formula, system, functional, remark, result
bare anatase-phase TiO2 (101) substrate, "surface Ti atom (bonded to 5 O, and to As of the adsorbate; 0.8 Å below the adsorbate-free surface's top heavy atom) beside intact adsorbed AsH3, surface coverage 0.86 nm⁻²", PBEsol ΔSCF on r²SCAN+rVV10 geometries, "its lab check passed, but had no case like this; less sure for a transition metal in a compound", binding energy offset of the titanium 2p3/2 photoemission peak from the substrate's own peak -0.10 eV
clean NiSi(010) surface (indexed in Pnma with b as the shortest axis), "Ti atom (bonded to 4 O, and to Si of the surface) of intact adsorbed Ti(OiPr)4, surface coverage 0.44 nm⁻²", PBEsol ΔSCF on r²SCAN+rVV10 geometries, "not checked against measurements; the thin slab distorts; the surface is metastable, as it has a lower form; partly dissociated, with a bond stretched by over 18%; less sure for a transition metal in a compound", "core-level Ti 2p3/2 binding-energy shift (relative to Ti bonded to 4 O in gaseous Ti(OiPr)4, after adding the adsorbate-free surface's work function) -1.62 eV"
bare (100) face of TiN, "surface Ti atom (bonded to 5 N, and to Co of the adsorbate; level with the adsorbate-free surface's top heavy atom) beside the adsorbed product of the step CCTBA → CO* + C11H10Co2O5* (CCTBA dissociates at its Co-C bond), surface coverage 0.86 nm⁻²", RPBE ΔSCF on r²SCAN+rVV10 geometries, "its lab check passed, but had no case like this; the product may have lower forms", binding energy offset of the titanium 2p3/2 photoemission peak from the substrate's own peak 0.22 eV
clean C54-TiSi2(001), "surface Ti atom (bonded to H and 8 Si; level with the adsorbate-free surface's top heavy atom) beside intact adsorbed SiH3Cl, surface coverage 0.64 nm⁻²", PBEsol ΔSCF on r²SCAN+rVV10 geometries, "its lab check passed, but had no case like this; the thin slab distorts; the surface is metastable, as it has a lower form; at best metastable, as a reacted form is lower", binding energy offset of the titanium 2p3/2 photoemission peak from the substrate's own peak 0.53 eV
hydroxylated hexagonal La2O3(0001) (10.0 OH/nm²), "Ti atom (in C6H18N3Ti; bonded to 3 N, and to 2 O of the surface) of the adsorbed product of the step O-H* + Ti(NMe2)4 → O-Ti(NMe2)3* + HNMe2, surface coverage 0.83 nm⁻²", r²SCAN ΔSCF on r²SCAN+rVV10 geometries, "not checked against measurements; one of several forms of this termination; the surface is metastable, as it has a lower form; the product may have lower forms; a little less sure, as it converged slowly; less sure for a transition metal in a compound", core-level Ti 2p3/2 binding-energy shift (relative to Ti bonded to 4 N in gaseous Ti(NMe2)4) -0.88 eV; final-state (screening) part of the Ti 2p3/2 shift (relative to Ti bonded to 4 N in gaseous Ti(NMe2)4) -0.76 eV
Ge(100)-(2×1) with one SH and one H coadsorbed on each dimer in a non-alternating arrangement along the row, "Ti atom (in Cl3Ti; bonded to 3 Cl, and to S of the surface) of the adsorbed product of the step S-H* + TiCl4 → S-TiCl3* + HCl, surface coverage 0.78 nm⁻²", HSE06 ΔSCF on r²SCAN+rVV10 geometries, "not checked against measurements; the product may have lower forms; less sure, as electrons probably drifted into a level that the hole pulls down; less sure for a transition metal in a compound", XPS chemical shift of Ti 2p3/2 vs. Ti bonded to 4 Cl in TiCl4(g) -3.12 eV
bare Rh(111), "Ti atom (in Cl2Ti; bonded to 2 Cl, and to 4 Rh of the surface) of the adsorbed product of the step TiCl3* → TiCl2* + Cl* (earlier: TiCl4 dissociates at its bond to Cl), coverage 1.01 per nm²", RPBE ΔSCF on r²SCAN+rVV10 geometries, not checked against measurements; the product may have lower forms; less sure for a transition metal in a compound, shift in Ti 2p3/2 core ionisation energy (binding energy plus adsorbate-free surface work function) relative to titanium attached to 4 Cl in TiCl4 gas -5.13 eV
Pt(111) (clean surface), "Ti atom (in Cl2Ti; bonded to 2 Cl, and to 4 Pt of the surface) of the adsorbed product of the step TiCl3* → TiCl2* + Cl* (earlier: TiCl4 dissociates at its bond to Cl), surface coverage 0.94 nm⁻²", PBEsol ΔSCF on r²SCAN+rVV10 geometries, not checked against measurements; the program warned about the relaxation's electronic state; the product may have lower forms; less sure for a transition metal in a compound, shift in Ti 2p3/2 core ionisation energy (binding energy plus adsorbate-free surface work function) relative to titanium attached to 4 Cl in TiCl4 gas -3.67 eV
Ir(111) (clean surface), "Ti atom (bonded to 4 O, and to Ir of the surface) of intact adsorbed Ti(OMe)4, surface coverage 0.98 nm⁻²", PBEsol ΔSCF on r²SCAN+rVV10 geometries, not checked against measurements; less sure for a transition metal in a compound, "core-level Ti 2p3/2 binding-energy shift (relative to Ti bonded to 4 O in gaseous Ti(OMe)4, after adding the adsorbate-free surface's work function) -1.32 eV"
clean m-HfO2(001), "Ti atom (bonded to 4 Cl, and to O of the surface) of intact adsorbed TiCl4, surface coverage 0.95 nm⁻²", r²SCAN ΔSCF on r²SCAN+rVV10 geometries, "not checked against measurements; the surface is metastable, as it has a lower form; at best metastable, as a reacted form is lower; less sure, as electrons probably drifted into a level that the hole pulls down; less sure for a transition metal in a compound", "XPS chemical shift of Ti 2p3/2 vs. Ti bonded to 4 Cl in TiCl4(g) -1.48 eV; Ti 2p3/2 BE shift due to final-state effects, referenced to Ti with 4 bonded Cl neighbors in TiCl4 vapor -1.43 eV"
"Ru(0001), with a quarter layer of O in hcp hollows (2×2)", "Ti atom (in Br3Ti; bonded to 3 Br, and to O and 2 Ru of the surface) of reacted TiBr4 (split into Br3Ti (on O and Ru) and Br (on Ru)), coverage 0.99 per nm²", RPBE ΔSCF on r²SCAN+rVV10 geometries, not checked against measurements; other products may be lower; less sure for a transition metal in a compound, shift in Ti 2p3/2 core ionisation energy (binding energy plus adsorbate-free surface work function) relative to titanium attached to 4 Br in TiBr4 gas -3.67 eV
amorphous SiO2 with 4.1 OH per nm², "Ti atom (in a molecule with no bond to the surface; bonded to 4 Br) of intact adsorbed TiBr4, coverage 0.69 per nm²", r²SCAN ΔSCF on r²SCAN+rVV10 geometries, "not checked against measurements; one small patch, and a learned potential made the glass; the surface is metastable, as it has a lower form; less sure for a transition metal in a compound", "XPS chemical shift of Ti 2p3/2 vs. Ti bonded to 4 Br in TiBr4(g) -0.64 eV; Ti 2p3/2 initial-state shift vs. Ti bound to 4 Br in TiBr4(g) 0.12 eV; Ti 2p3/2 BE shift due to final-state effects, referenced to Ti with 4 bonded Br neighbors in TiBr4 vapor -0.76 eV"